Relaxed structures from a DFT study of these cases:
- HfCl4 adsorbed on a full inhibitor layer of butanethiol (bound by BuSH → C4H9S* + ½ H2; 5.7 per nm²) on Ru(0001), with a quarter layer of O in hcp hollows (2×2)
- the reaction HfCl4 → HfCl3* + Cl* at a full inhibitor layer of butanethiol (bound by BuSH → C4H9S* + ½ H2; 5.7 per nm²) on Ru(0001), with a quarter layer of O in hcp hollows (2×2)
- the reaction [C4H9S]* + HfCl4 → Cl* + [C4H9S]HfCl3 at a full inhibitor layer of butanethiol (bound by BuSH → C4H9S* + ½ H2; 5.7 per nm²) on Ru(0001), with a quarter layer of O in hcp hollows (2×2)
- HfCl4 adsorbed on a full inhibitor layer of butanethiol (bound by BuSH → C4H9S* + ½ H2; 5.7 per nm²), less one molecule per cell, on Ru(0001), with a quarter layer of O in hcp hollows (2×2)
- the reaction HfCl4 → HfCl3* + Cl* at a full inhibitor layer of butanethiol (bound by BuSH → C4H9S* + ½ H2; 5.7 per nm²), less one molecule per cell, on Ru(0001), with a quarter layer of O in hcp hollows (2×2)
- the reaction [C4H9S]* + HfCl4 → Cl* + [C4H9S]HfCl3* at a full inhibitor layer of butanethiol (bound by BuSH → C4H9S* + ½ H2; 5.7 per nm²), less one molecule per cell, on Ru(0001), with a quarter layer of O in hcp hollows (2×2)

They can include metastable forms and reference structures, such as a clean host or a free molecule. Learned potentials proposed many of the starting structures, and made any amorphous part.

A slab (C36Cl4H81HfO7Ru112S9), relaxed in r2SCAN+rVV10 with the first 56 atoms held:
250
Lattice="14.2712 0 0 -7.1356 12.3592 0 0 0 30" pbc="T T F"
Ru 4.077 0.589 6
Ru 11.213 0.589 6
Ru -0.51 1.471 6
Ru 6.626 1.471 6
Ru 2.039 2.354 6
Ru 9.174 2.354 6
Ru 4.587 3.237 6
Ru 11.723 3.237 6
Ru 0 4.12 6
Ru 7.136 4.12 6
Ru 2.548 5.003 6
Ru 9.684 5.003 6
Ru -2.039 5.885 6
Ru 5.097 5.885 6
Ru 0.51 6.768 6
Ru 7.645 6.768 6
Ru -4.078 7.651 6
Ru 3.058 7.651 6
Ru -1.529 8.534 6
Ru 5.607 8.534 6
Ru 1.019 9.417 6
Ru 8.155 9.417 6
Ru -3.568 10.299 6
Ru 3.568 10.299 6
Ru -1.019 11.182 6
Ru 6.116 11.182 6
Ru -5.606 12.065 6
Ru 1.529 12.065 6
Ru 5.606 0.294 8.126
Ru 12.742 0.294 8.126
Ru 1.019 1.177 8.126
Ru 8.155 1.177 8.126
Ru 3.568 2.06 8.126
Ru 10.703 2.06 8.126
Ru -1.019 2.943 8.126
Ru 6.116 2.943 8.126
Ru 1.529 3.826 8.126
Ru 8.665 3.826 8.126
Ru 4.078 4.708 8.126
Ru 11.213 4.708 8.126
Ru -0.51 5.591 8.126
Ru 6.626 5.591 8.126
Ru 2.039 6.474 8.126
Ru 9.174 6.474 8.126
Ru -2.549 7.357 8.126
Ru 4.587 7.357 8.126
Ru 0 8.239 8.126
Ru 7.136 8.239 8.126
Ru -4.587 9.122 8.126
Ru 2.548 9.122 8.126
Ru -2.039 10.005 8.126
Ru 5.097 10.005 8.126
Ru 0.51 10.888 8.126
Ru 7.645 10.888 8.126
Ru -4.077 11.771 8.126
Ru 3.058 11.771 8.126
Ru 4.091 0.583 10.238
Ru 11.216 0.609 10.232
Ru 6.65 1.445 10.248
Ru 9.167 2.332 10.231
Ru 11.739 3.22 10.229
Ru -0.016 4.125 10.237
Ru 7.144 4.144 10.231
Ru -2.02 5.916 10.233
Ru 5.111 5.878 10.219
Ru -4.089 7.641 10.232
Ru 3.081 7.653 10.247
Ru -1.497 8.52 10.236
Ru 1.015 9.4 10.241
Ru -3.589 10.319 10.236
Ru 3.588 10.289 10.24
Ru -0.993 11.206 10.224
Ru 6.113 11.187 10.234
Ru -0.527 1.494 10.265
Ru 2.048 2.356 10.273
Ru 4.565 3.245 10.263
Ru 2.569 4.993 10.265
Ru 9.667 5.042 10.254
Ru 7.66 6.744 10.263
Ru 0.497 6.8 10.253
Ru 5.571 8.539 10.279
Ru 8.136 9.433 10.261
Ru -5.591 12.041 10.286
Ru 1.513 12.101 10.256
Ru 5.7 0.213 12.333
Ru 12.681 0.33 12.33
Ru 0.99 1.187 12.33
Ru 10.79 2.055 12.306
Ru 6.161 2.901 12.291
Ru 8.635 3.865 12.286
Ru 11.221 4.704 12.278
Ru 6.73 5.539 12.334
Ru -0.596 5.708 12.319
Ru 2.001 6.517 12.314
Ru -2.483 7.324 12.31
Ru 7.148 8.194 12.284
Ru 2.601 9.133 12.29
Ru -4.598 9.161 12.291
Ru -2.011 9.977 12.262
Ru 0.471 10.949 12.326
Ru 3.027 11.789 12.291
Ru 3.572 2.083 12.385
Ru -1.095 2.852 12.43
Ru 1.582 3.844 12.359
Ru 4.055 4.656 12.382
Ru 4.567 7.401 12.424
Ru 5.033 9.93 12.414
Ru 7.724 10.871 12.413
Ru -4.111 11.681 12.395
Ru 9.14 6.35 12.525
Ru 8.099 1.074 12.792
Ru -0.076 8.19 12.775
O -0.08 4.218 13.429
O 4.143 0.523 13.501
O 9.325 2.495 13.529
O 5.199 5.828 13.535
O -4.062 7.729 13.484
O 6.077 11.186 13.503
O 1.182 9.575 13.568
S 3.036 3.547 14.155
S -0.327 1.526 14.265
S 10.175 5.06 14.336
H 7.018 7.888 14.341
S -5.12 10.712 14.29
S 6.534 2.036 14.405
S 0.976 6.733 14.378
S 4.68 8.701 14.372
S -1.623 9.181 14.4
S 2.189 12.095 14.439
H -1.043 11.431 15.018
H 8.278 3.557 15.148
H -2.455 6.715 15.084
C 6.359 8.419 15.073
H 2.072 0.583 15.228
H 11.382 0.738 15.183
H 0.337 3.601 15.327
H 6.789 9.404 15.267
H 10.013 1.821 15.44
C 10.352 0.79 15.547
C 7.31 3.255 15.542
H 6.652 4.131 15.509
H 1.736 8.76 15.487
H 0.227 10.313 15.5
C -0.853 10.461 15.484
H 4.435 4.861 15.577
C -3.186 6.068 15.57
C 0.057 2.617 15.705
C -4.985 11.945 15.663
C 3.526 4.286 15.774
C 1.706 7.704 15.762
H 2.737 7.358 15.867
H 9.732 7.689 15.886
H 2.715 4.972 16.032
H -3.967 11.818 16.043
H 12.264 3.045 16.106
H -2.639 5.31 16.144
H 5.768 6.627 16.097
H 0.918 2.151 16.185
C 6.305 7.556 16.323
H 7.25 11.934 16.335
H 4.432 2.457 16.433
C 10.146 6.855 16.464
H 7.331 7.268 16.582
C -1.124 2.691 16.653
H 3.397 10.559 16.687
C -6.034 11.649 16.72
C 3.711 3.193 16.806
H 9.306 6.22 16.767
H -0.179 7.592 16.78
H -2.546 10.374 16.826
H 8.002 1.759 16.906
H 2.766 2.655 16.936
C 7.448 2.699 16.945
C -1.451 10.404 16.879
H -6.074 10.566 16.895
C 10.248 0.312 16.987
H 12.903 1.688 17.022
C 0.883 7.444 17.011
H 4.878 11.439 16.989
H 4.656 8.594 17.23
H 5.764 0.158 17.252
H 9.195 0.208 17.269
H 0.98 6.391 17.307
C 3.827 11.364 17.296
H 6.466 2.454 17.362
H -2.503 7.902 17.382
H -1.146 9.479 17.376
H 9.164 3.881 17.453
H -0.653 4.629 17.453
C 5.665 8.27 17.504
H 10.655 1.105 17.63
C -3.409 7.381 17.702
H 6.23 9.187 17.713
C -1.007 11.595 17.72
H 0.088 11.661 17.695
C -0.839 3.618 17.832
H 1.446 1.067 17.9
C 8.17 3.676 17.867
H 7.639 4.637 17.867
H -4.579 9.188 17.924
H 1.179 9.389 17.871
H 5.151 4.197 18.056
C -5.757 12.343 18.05
C 4.162 3.734 18.158
C 1.28 8.341 18.178
H 0.087 3.301 18.33
H -3.079 6.538 18.32
H 11.356 3.952 18.36
H 2.342 8.198 18.412
H -4.773 12.029 18.419
H 3.479 4.53 18.477
C -4.277 8.324 18.524
H 4.959 6.533 18.589
H 13.599 0.02 18.745
C 5.611 7.397 18.747
C -1.982 3.64 18.838
C 3.729 11.024 18.778
H 4.837 1.807 18.875
H 9.083 7.825 18.865
H 6.601 7.013 19.007
H 4.248 10.097 19.025
H 2.684 10.91 19.083
C -6.827 12.041 19.09
C 4.202 2.631 19.206
H -0.633 8.193 19.19
H -2.574 11.485 19.219
C -1.482 11.499 19.163
H 8.835 2.203 19.311
H 12.122 2.647 19.265
C 8.29 3.151 19.291
H 7.372 10.966 19.278
H 3.203 2.224 19.38
C 0.431 8.071 19.413
H -3.75 8.698 19.405
H 4.161 11.821 19.39
H 5.234 7.949 19.61
H -1.117 10.581 19.631
H 7.302 2.973 19.725
H -1.782 4.33 19.661
H 0.572 7.047 19.766
H -1.128 12.34 19.763
H 8.818 3.854 19.939
H 0.518 0.176 20.041
H 4.59 2.989 20.161
H 0.682 8.747 20.233
Cl 1.961 4.812 21.038
Cl 5.644 5.319 21.66
Cl 3.288 8.264 21.811
Hf 3.525 6.013 22.231
Cl 3.193 5.634 24.474

A slab (C36H81O7Ru112S9), relaxed in r2SCAN+rVV10 with the first 56 atoms held:
245
Lattice="14.2712 0 0 -7.1356 12.3592 0 0 0 27.5" pbc="T T F"
Ru 4.077 0.589 6
Ru 11.213 0.589 6
Ru -0.51 1.471 6
Ru 6.626 1.471 6
Ru 2.039 2.354 6
Ru 9.174 2.354 6
Ru 4.587 3.237 6
Ru 11.723 3.237 6
Ru 0 4.12 6
Ru 7.136 4.12 6
Ru 2.548 5.003 6
Ru 9.684 5.003 6
Ru -2.039 5.885 6
Ru 5.097 5.885 6
Ru 0.51 6.768 6
Ru 7.645 6.768 6
Ru -4.078 7.651 6
Ru 3.058 7.651 6
Ru -1.529 8.534 6
Ru 5.607 8.534 6
Ru 1.019 9.417 6
Ru 8.155 9.417 6
Ru -3.568 10.299 6
Ru 3.568 10.299 6
Ru -1.019 11.182 6
Ru 6.116 11.182 6
Ru -5.606 12.065 6
Ru 1.529 12.065 6
Ru 5.606 0.294 8.126
Ru 12.742 0.294 8.126
Ru 1.019 1.177 8.126
Ru 8.155 1.177 8.126
Ru 3.568 2.06 8.126
Ru 10.703 2.06 8.126
Ru -1.019 2.943 8.126
Ru 6.116 2.943 8.126
Ru 1.529 3.826 8.126
Ru 8.665 3.826 8.126
Ru 4.078 4.708 8.126
Ru 11.213 4.708 8.126
Ru -0.51 5.591 8.126
Ru 6.626 5.591 8.126
Ru 2.039 6.474 8.126
Ru 9.174 6.474 8.126
Ru -2.549 7.357 8.126
Ru 4.587 7.357 8.126
Ru 0 8.239 8.126
Ru 7.136 8.239 8.126
Ru -4.587 9.122 8.126
Ru 2.548 9.122 8.126
Ru -2.039 10.005 8.126
Ru 5.097 10.005 8.126
Ru 0.51 10.888 8.126
Ru 7.645 10.888 8.126
Ru -4.077 11.771 8.126
Ru 3.058 11.771 8.126
Ru 4.089 0.585 10.238
Ru 11.221 0.611 10.227
Ru 6.65 1.448 10.249
Ru 9.166 2.333 10.235
Ru 11.74 3.222 10.23
Ru -0.013 4.125 10.24
Ru 7.147 4.141 10.236
Ru -2.022 5.915 10.233
Ru 5.11 5.875 10.222
Ru -4.088 7.64 10.236
Ru 3.081 7.649 10.247
Ru -1.5 8.518 10.235
Ru 1.012 9.4 10.241
Ru -3.592 10.321 10.236
Ru 3.589 10.285 10.235
Ru -0.994 11.207 10.221
Ru 6.113 11.191 10.233
Ru 1.513 12.099 10.247
Ru -0.526 1.494 10.268
Ru 2.047 2.357 10.28
Ru 4.567 3.245 10.264
Ru 2.569 4.992 10.271
Ru 9.665 5.037 10.256
Ru 7.659 6.747 10.261
Ru 0.498 6.798 10.252
Ru 5.577 8.537 10.284
Ru 8.134 9.432 10.262
Ru -5.593 12.044 10.286
Ru 5.699 0.215 12.331
Ru 12.678 0.334 12.335
Ru 0.985 1.189 12.335
Ru 10.787 2.053 12.306
Ru 6.161 2.901 12.299
Ru 8.638 3.862 12.301
Ru 11.218 4.703 12.277
Ru 6.737 5.546 12.335
Ru -0.598 5.707 12.318
Ru 1.998 6.516 12.319
Ru -2.493 7.322 12.314
Ru 7.157 8.189 12.285
Ru 2.593 9.133 12.284
Ru -4.605 9.172 12.297
Ru -2.015 9.979 12.257
Ru 0.466 10.949 12.32
Ru 3.031 11.787 12.272
Ru 3.575 2.096 12.378
Ru -1.094 2.853 12.427
Ru 1.602 3.846 12.371
Ru 4.058 4.649 12.374
Ru 4.571 7.409 12.42
Ru 5.03 9.932 12.403
Ru 7.72 10.872 12.419
Ru -4.117 11.684 12.388
Ru 9.133 6.349 12.526
Ru 8.102 1.078 12.772
Ru -0.084 8.186 12.76
O -0.072 4.218 13.421
O 4.135 0.534 13.487
O 9.332 2.481 13.544
O 5.2 5.836 13.514
O -4.087 7.733 13.484
O 6.069 11.183 13.501
O 1.162 9.565 13.556
S 3.026 3.532 14.229
S -0.344 1.528 14.283
S 10.19 5.035 14.342
S -5.125 10.726 14.311
S 6.551 1.997 14.407
S 0.949 6.741 14.386
S 4.545 8.74 14.353
S -1.642 9.141 14.374
S 2.147 12.046 14.375
H 6.852 7.993 14.736
H 2.048 0.636 15.143
H -1.085 11.381 15.065
H 0.164 3.654 15.308
H 7.216 4.149 15.264
H 3.538 5.634 15.265
H -3.14 7.071 15.283
C 6.116 8.589 15.305
H 10.22 1.692 15.401
H 6.5 9.609 15.401
H 11.289 0.284 15.521
H -2.111 5.651 15.542
H 1.636 8.799 15.482
C -0.936 10.4 15.526
C 10.253 0.623 15.619
H 8.457 2.946 15.576
C 7.383 3.124 15.613
H 4.775 4.42 15.589
C 3.699 4.605 15.586
C -3.141 6.022 15.574
H 0.139 10.246 15.623
C -4.839 12.035 15.592
C 0.078 2.639 15.697
C 1.613 7.75 15.776
H -3.759 12.018 15.765
H 2.648 7.432 15.922
H 1.065 2.312 16.028
H 12.336 2.812 16.432
H 5.633 6.887 16.525
H -6.702 11.779 16.623
C 5.824 7.958 16.657
H -2.743 10.244 16.695
C -0.941 2.549 16.815
H 1.962 4.436 16.825
H -0.286 7.652 16.776
C -5.628 11.73 16.848
H 8.571 0.48 16.93
C 3.043 4.294 16.911
C 10.488 5.83 16.937
H 9.432 6.119 16.875
C -1.66 10.302 16.861
C 9.647 0.277 16.971
C 6.816 2.901 17.006
H 5.723 2.987 16.992
C 0.773 7.5 17.015
H 4.894 8.391 17.051
H 2.608 11.557 17.143
H 13.263 1.519 17.183
H 3.203 3.239 17.17
H 10.496 4.766 17.208
H -5.421 10.7 17.164
H 5.389 0.043 17.302
H 7.031 1.878 17.334
H 0.866 6.449 17.317
H 7.865 7.728 17.319
H -1.383 9.372 17.367
H -0.522 4.513 17.571
H 1.618 1.35 17.695
H 7.164 4.912 17.676
H -3.063 7.696 17.713
C 6.933 8.179 17.68
H 3.402 6.234 17.77
H 7.126 9.254 17.761
C -1.348 11.491 17.765
H -0.262 11.631 17.818
H 1.016 9.447 17.897
C 1.844 0.322 17.993
H 10.15 2.116 17.954
C -0.559 3.487 17.959
H 8.488 3.819 18
C 7.395 3.893 18.01
C 3.587 5.185 18.024
C -3.096 6.646 18.025
C 10.255 1.04 18.137
H 4.676 5.076 18.073
H -2.053 6.321 18.119
H 2.923 0.293 18.179
H 11.331 0.845 18.185
C 1.176 8.399 18.18
H 0.459 3.251 18.29
H 2.252 8.297 18.364
H 11.745 3.658 18.855
H 6.396 6.544 19.005
C 6.565 7.622 19.049
H 0.005 0.028 19.1
H -2.976 11.084 19.144
C -1.503 3.42 19.15
C -1.907 11.314 19.17
H 1.884 4.998 19.349
H 9.441 6.891 19.297
H -0.674 8.168 19.288
C -6.051 12.343 19.268
H 8.522 0.839 19.421
C 6.88 3.671 19.426
C 2.968 4.864 19.377
C 10.47 6.529 19.369
H 5.645 8.083 19.418
C 9.601 0.668 19.46
H 5.791 3.75 19.471
C 0.402 8.075 19.451
H 12.761 2.42 19.59
H -5.813 11.332 19.61
H 3.162 3.826 19.661
H 10.429 5.489 19.704
H -1.409 10.49 19.685
H 2.619 11.969 19.687
H 7.151 2.677 19.787
H 0.596 7.049 19.773
H 7.348 7.806 19.787
H -1.774 12.215 19.774
H -1.209 4.127 19.929
H 1.325 0.676 20.077
H 7.297 4.402 20.123
H -3.295 7.109 20.144
H 3.367 5.508 20.164
H 10.002 1.252 20.291
H 0.676 8.741 20.272

A slab (C36H81O7Ru112S9), relaxed in r2SCAN+rVV10 with the first 56 atoms held:
245
Lattice="14.2712 0 0 -7.1356 12.3592 0 0 0 27.5" pbc="T T F"
Ru 4.077 0.589 6
Ru 11.213 0.589 6
Ru -0.51 1.471 6
Ru 6.626 1.471 6
Ru 2.039 2.354 6
Ru 9.174 2.354 6
Ru 4.587 3.237 6
Ru 11.723 3.237 6
Ru 0 4.12 6
Ru 7.136 4.12 6
Ru 2.548 5.003 6
Ru 9.684 5.003 6
Ru -2.039 5.885 6
Ru 5.097 5.885 6
Ru 0.51 6.768 6
Ru 7.645 6.768 6
Ru -4.078 7.651 6
Ru 3.058 7.651 6
Ru -1.529 8.534 6
Ru 5.607 8.534 6
Ru 1.019 9.417 6
Ru 8.155 9.417 6
Ru -3.568 10.299 6
Ru 3.568 10.299 6
Ru -1.019 11.182 6
Ru 6.116 11.182 6
Ru -5.606 12.065 6
Ru 1.529 12.065 6
Ru 5.606 0.294 8.126
Ru 12.742 0.294 8.126
Ru 1.019 1.177 8.126
Ru 8.155 1.177 8.126
Ru 3.568 2.06 8.126
Ru 10.703 2.06 8.126
Ru -1.019 2.943 8.126
Ru 6.116 2.943 8.126
Ru 1.529 3.826 8.126
Ru 8.665 3.826 8.126
Ru 4.078 4.708 8.126
Ru 11.213 4.708 8.126
Ru -0.51 5.591 8.126
Ru 6.626 5.591 8.126
Ru 2.039 6.474 8.126
Ru 9.174 6.474 8.126
Ru -2.549 7.357 8.126
Ru 4.587 7.357 8.126
Ru 0 8.239 8.126
Ru 7.136 8.239 8.126
Ru -4.587 9.122 8.126
Ru 2.548 9.122 8.126
Ru -2.039 10.005 8.126
Ru 5.097 10.005 8.126
Ru 0.51 10.888 8.126
Ru 7.645 10.888 8.126
Ru -4.077 11.771 8.126
Ru 3.058 11.771 8.126
Ru 4.091 0.58 10.239
Ru 11.22 0.607 10.23
Ru 6.648 1.449 10.25
Ru 9.166 2.334 10.233
Ru 11.74 3.224 10.227
Ru -0.013 4.125 10.239
Ru 7.147 4.144 10.236
Ru -2.025 5.916 10.234
Ru 5.11 5.874 10.222
Ru 0.497 6.797 10.246
Ru -4.088 7.642 10.233
Ru 3.082 7.649 10.244
Ru -1.5 8.523 10.235
Ru 1.013 9.4 10.242
Ru -3.589 10.322 10.241
Ru 3.59 10.287 10.236
Ru -0.991 11.211 10.225
Ru 6.114 11.19 10.235
Ru 1.513 12.099 10.248
Ru -0.528 1.492 10.266
Ru 2.048 2.353 10.277
Ru 4.565 3.243 10.266
Ru 2.571 4.99 10.265
Ru 9.665 5.039 10.257
Ru 7.658 6.747 10.262
Ru 5.576 8.538 10.28
Ru 8.134 9.434 10.26
Ru -5.591 12.042 10.292
Ru 5.7 0.218 12.343
Ru 12.68 0.331 12.339
Ru 0.986 1.189 12.333
Ru 10.787 2.058 12.298
Ru 6.16 2.908 12.296
Ru 8.64 3.863 12.298
Ru 11.212 4.706 12.283
Ru 6.735 5.545 12.339
Ru -0.597 5.701 12.312
Ru 2.001 6.507 12.307
Ru -2.488 7.327 12.311
Ru 7.156 8.19 12.284
Ru 2.599 9.129 12.282
Ru -4.604 9.165 12.289
Ru -2.006 9.993 12.269
Ru 0.471 10.952 12.323
Ru 3.026 11.786 12.281
Ru 3.574 2.093 12.386
Ru -1.096 2.859 12.417
Ru 1.593 3.844 12.36
Ru 4.05 4.648 12.377
Ru 4.572 7.402 12.418
Ru 5.032 9.93 12.404
Ru 7.725 10.866 12.423
Ru -4.115 11.681 12.41
Ru 9.133 6.353 12.533
Ru -0.071 8.18 12.744
Ru 8.108 1.092 12.769
O -0.072 4.212 13.422
O 4.139 0.536 13.503
O 9.347 2.489 13.546
O 5.192 5.828 13.521
O -4.078 7.741 13.483
O 6.075 11.176 13.503
O 1.177 9.552 13.554
S 3.031 3.503 14.212
S -0.368 1.535 14.253
S 4.553 8.728 14.344
S -5.141 10.745 14.328
S 6.56 2.025 14.406
S 10.174 5.078 14.357
S 0.951 6.717 14.362
S -1.62 9.099 14.355
S 2.107 12.09 14.385
H 6.953 8.23 14.616
H 10.979 1.323 15.005
H -2.405 6.723 14.977
H 1.993 0.65 15.193
H 0.111 10.608 15.201
H 8.508 3.117 15.343
H 0.384 3.571 15.317
H 7.106 4.174 15.329
C 6.117 8.509 15.285
H 4.856 4.334 15.512
H 3.487 5.451 15.521
C -3.11 6.098 15.523
C 10.33 0.642 15.555
C 7.442 3.157 15.561
C 3.776 4.406 15.647
H 1.583 8.716 15.589
C -0.721 10.057 15.634
H 4.51 11.318 15.558
C -0.036 2.64 15.697
H 6.349 9.501 15.683
H -1.946 11.813 15.735
C -5.061 12.027 15.66
H 2.762 7.43 15.753
C 1.693 7.647 15.766
H 12.214 3.334 15.864
H 6.129 6.472 15.939
H 9.787 7.69 15.893
H -2.53 5.348 16.07
H -4.051 11.924 16.058
H 9.689 1.23 16.218
H 0.719 2.111 16.281
H -0.322 9.301 16.315
C 4 11.939 16.301
C 5.94 7.456 16.376
C -1.66 10.979 16.385
H 7.18 12.077 16.356
C -1.294 2.88 16.506
C -3.955 6.925 16.471
H 4.894 7.451 16.71
H -2.578 10.446 16.661
H 2.293 10.7 16.73
C -6.105 11.784 16.735
H 12.564 1.926 16.844
H 11.926 0.082 16.872
H 9.559 6.291 16.949
H 3.614 2.761 17.009
C 7.158 2.775 17
H 2.218 3.827 17.009
C 3.312 3.814 16.96
H -0.047 7.254 16.976
H -2.301 8.165 17.032
H -6.166 10.711 16.954
C 1.044 7.167 17.051
H 7.454 1.733 17.164
H 6.083 2.819 17.207
H 1.246 6.096 17.178
H 7.849 7.946 17.234
C 3.178 11.076 17.256
H -0.054 12.021 17.345
H -0.693 4.751 17.389
C -3.087 7.592 17.536
H 3.762 10.192 17.53
C 6.841 7.712 17.583
C -0.973 11.504 17.642
H 8.984 3.618 17.748
C -1.025 3.762 17.722
H 4.878 0.876 17.839
H 1.687 1.198 17.789
H 7.624 4.717 17.792
H -4.382 9.295 17.886
H 6.173 9.756 17.92
C 1.365 0.177 18.025
C 7.912 3.675 17.971
H 11.184 4.338 18.072
H 4.969 4.629 18.078
H 3.516 5.607 18.133
H -2.576 6.821 18.126
C 3.876 4.572 18.159
H 6.927 6.792 18.172
H 1.305 8.99 18.164
H 9.317 0.358 18.286
H -0.192 3.336 18.298
C 1.532 7.925 18.281
H 2.625 7.858 18.341
H -0.656 10.655 18.261
C 5.274 0.069 18.46
C -3.875 8.512 18.459
C 6.322 8.828 18.478
C 2.762 11.82 18.519
H -4.904 12.059 18.494
H 13.611 0.732 18.568
C 12.021 3.893 18.617
H 5.359 8.556 18.92
H -2.712 11.88 18.873
C 0.203 0.226 19.008
H 11.693 2.913 18.976
H 9.63 7.959 19.009
H 3.64 12.137 19.09
H -3.225 9.001 19.189
H 2.147 11.196 19.171
H 5.817 0.522 19.292
H 7.017 9.043 19.293
H 7.02 11.581 19.293
C 7.664 3.305 19.427
H 3.869 2.892 19.527
C 3.483 3.914 19.475
H -2.049 4.52 19.489
H -0.187 7.487 19.523
H 7.982 2.279 19.627
H 2.395 3.859 19.571
C 0.902 7.392 19.56
H 6.6 3.374 19.673
H 1.135 6.333 19.697
H 0.475 0.763 19.92
H 8.208 3.962 20.108
H 3.868 4.465 20.335
H 1.256 7.93 20.442
